Calculated properties

[DFT-PBEsol] Sn₂CuCo in #164, -2.4% equibiaxial strain in (11-20) (remark: doubtful): average in-plane stress (tensile positive) = -4.497 GPa
[vdW-DF-C09] L10 PtPd in P4/mmm, -0.5% biaxial strain in the (001) plane: atomic volume = 14.8 Å³ per atom
[PET-OMat-S (machine-learned potential)] open-framework silicon (Si24) in #63: shear modulus (VRH average) = 45.25 GPa, polycrystalline Young's modulus (Hill) = 113.0 GPa, relative energy E_rel (reference: C2/m structure) = 19.07 meV atom⁻¹, ν (Hill average) = 0.248, Vickers hardness HV from an empirical formula = 6.833 GPa, longitudinal wave speed cL in a polycrystal = 7.988 km s⁻¹; vs experimental value: Si (Fd-3m): shear modulus 64.1 GPa, Young's modulus 161 GPa (polycrystal, polysilicon), Poisson's ratio 0.279, microindentation hardness 1150 kgf/mm², longitudinal speed of sound 9050 m/s, or 9.05 km/s (average value)
[DFT-PBEsol] ZrSi₂CGe₂ in #156: atomic volume = 16.3 Å³ per atom